Computed values

r2SCAN+rVV10 run on F-43m boron phosphide (100) with a Fm-3m sodium chloride (100) overlayer, fit 2 finished: work of separation = 0.179 J/m²
r2SCAN+rVV10 run on Cmcm YGe3(010) with a Cmcm scandium monogermanide (001) overlayer, fit 4 finished: shortest distance across = 2.47 Å